Calculated properties

| Formula | Space group | Case | Method | E_vac − EF [eV] |
|---|---|---|---|---|
| CrN3Sr3(10-12) slab | P63/m, no. 176 | ISPIN = 1 | DFT (r2SCAN) | 2.36 |